DFT results

rock-salt ZrN (Fm-3m), B substituting for N, 1 in 16 | rVV10 (remark: doubtful) | energy of substitution 2.10 eV
SnSi2Ge3 (I-4m2, no. 119), substitutional antimony on the tin site (SbSn), sublattice concentration 1/5 | DFT-LDA | energy of substitution 0.65 eV
Zr2Ge2PCl (P4mm), Sn substituting for Ge, 1 in 8 | PET-OMat-S (machine-learned potential) | energy of substitution 0.84 eV
GaAlO3 (R-3, no. 148), substitutional silicon on the aluminum site (SiAl), sublattice concentration 1/8 | DFT-LDA (remark: doubtful: it includes the strain energy of another functional's geometry) | energy of substitution 3.64 eV